Q: What does PET-OMat-S (machine-learned potential) give for Na2ScInI6 [R3]?
A: The minimum optical phonon frequency ω_min at the Γ point (imaginary modes negative) is 31.07 cm^-1.

Task: estimate the PBEsol+DMFT result for ZrCo2As2 [I4/mmm] (on the lattice of ZrCo2P2).
Answer: calculated band gap 0.00 eV

Q: What does HSE12 give for IrNi intermetallic [#221]?
A: The Poisson's ratio (Voigt–Reuss–Hill average) is 0.370.

Q: What does DFT-LDA give for RbPbIrH₆ (rubidium lead iridium hydride) [#216]?
A: The electron effective mass is 0.53 m_e.